Mg6 S8 Sn1 (No. 225) by DFT-HSE06 -> net magnetic moment μ 0.00 μ_B/atom